Simulation summary

According to MACE-MPA-0 (machine-learned potential), Zr$_{2}$VAg in #123 has a lowest q = 0 optical phonon frequency ν$_{opt}$ (minus sign if imaginary) of 86.32 1/cm.

At the PET-OMat-S (machine-learned potential) level, ScZr$_{4}$Tl$_{5}$ in #123 shows a lowest q = 0 optical phonon frequency ν$_{opt}$ (minus sign if imaginary) of 32.31 1/cm.

According to PET-OMat-S (machine-learned potential), Sc$_{4}$S$_{3}$ in #65 has a lowest q = 0 optical phonon frequency ν$_{opt}$ (minus sign if imaginary) of 113.8 1/cm.

At the PET-MAD-S 1.6 (machine-learned potential) level, Sr$_{3}$Au$_{2}$Zn$_{2}$As$_{4}$ in #164 shows a lowest q = 0 optical phonon frequency ν$_{opt}$ (minus sign if imaginary) of 35.73 1/cm.

At the LDA level, MoCo$_{7}$ in #187 shows a lowest q = 0 optical phonon frequency ν$_{opt}$ (minus sign if imaginary) of 141.9 1/cm.

At the PBEsol level, MoCr$_{4}$Ga in #216 shows a lowest q = 0 optical phonon frequency ν$_{opt}$ (minus sign if imaginary) of 175.6 1/cm.

At the SevenNet-0 (machine-learned potential) level, Mo$_{2}$WNi$_{3}$AlGe$_{2}$ in #6 (remark: doubtful: it relaxed to a cell whose proportions differ from the given one's by over 8%) shows a lowest q = 0 optical phonon frequency ν$_{opt}$ (minus sign if imaginary) of 65.48 1/cm.

At the HSE06 level, Pb$_{4}$CGe$_{3}$ in #156 shows a lowest q = 0 optical phonon frequency ν$_{opt}$ (minus sign if imaginary) of 14.75 1/cm.

At the PBEsol level, Nb$_{2}$PdTe$_{4}$ in #12 shows a lowest q = 0 optical phonon frequency ν$_{opt}$ (minus sign if imaginary) of 48.59 1/cm.

According to PET-OMAD-S (machine-learned potential), Mg$_{3}$In$_{2}$Pb$_{3}$ in #71 has a lowest q = 0 optical phonon frequency ν$_{opt}$ (minus sign if imaginary) of 25.03 1/cm.

At the PBEsol level, Cu$_{3}$Se$_{2}$ in #155 shows a lowest q = 0 optical phonon frequency ν$_{opt}$ (minus sign if imaginary) of 100.5 1/cm.

At the PET-MAD-S 1.6 (machine-learned potential) level, Mg$_{6}$RhPt$_{5}$ in #65 shows a lowest q = 0 optical phonon frequency ν$_{opt}$ (minus sign if imaginary) of 71.23 1/cm.

At the SevenNet-0 (machine-learned potential) level, SrCdCu$_{4}$O$_{6}$ in #25 shows a lowest q = 0 optical phonon frequency ν$_{opt}$ (minus sign if imaginary) of 53.35 1/cm.

According to PET-MAD-S 1.6 (machine-learned potential), KNCO in R3m has a lowest q = 0 optical phonon frequency ν$_{opt}$ (minus sign if imaginary) of 117.0 1/cm.

According to PET-OMat-S (machine-learned potential), Mg$_{5}$VO$_{6}$ in #12 has a lowest q = 0 optical phonon frequency ν$_{opt}$ (minus sign if imaginary) of 248.5 1/cm.

According to MACE-MPA-0 (machine-learned potential), GeSb$_{2}$Se$_{4}$ in #119 has a lowest q = 0 optical phonon frequency ν$_{opt}$ (minus sign if imaginary) of -105.1 1/cm.

At the SG4 level, HgCdSTe in R3m (-2% biaxial strain in the (0001) plane) shows a lowest q = 0 optical phonon frequency ν$_{opt}$ (minus sign if imaginary) of 21.77 1/cm.

At the PBEsol level, NiCo$_{2}$Pd in #156 shows a lowest q = 0 optical phonon frequency ν$_{opt}$ (minus sign if imaginary) of 83.10 1/cm.

At the PBEsol level, Al$_{3}$Te$_{2}$Se$_{2}$ in #12 shows a lowest q = 0 optical phonon frequency ν$_{opt}$ (minus sign if imaginary) of 43.60 1/cm.

At the PBEsol level, 2H-copper gallium oxide in #194 (-1% uniaxial strain along [0001]) shows a lowest q = 0 optical phonon frequency ν$_{opt}$ (minus sign if imaginary) of 50.19 1/cm, an orientationally averaged electronic relative permittivity ε$_{r}$,∞ of 5.893 and a direction-averaged n(0) of 2.428.

According to PBEsol, Ca3MnBi2O9 in P-3m1 has a lowest q = 0 optical phonon frequency ν$_{opt}$ (minus sign if imaginary) of -249.0 1/cm.

At the MACE-MPA-0 (machine-learned potential) level, ScPdLiAl in I-4m2 shows a lowest q = 0 optical phonon frequency ν$_{opt}$ (minus sign if imaginary) of 148.2 1/cm.

According to MACE-MPA-0 (machine-learned potential), MnCoHfSi$_{2}$ in #119 (remark: doubtful: it relaxed to a cell whose proportions differ from the given one's by over 8%) has a lowest q = 0 optical phonon frequency ν$_{opt}$ (minus sign if imaginary) of 102.8 1/cm.

According to CHGNet 0.3.0 (machine-learned potential), Tl2MnF6 in P-3m1 has a lowest q = 0 optical phonon frequency ν$_{opt}$ (minus sign if imaginary) of -79.50 1/cm.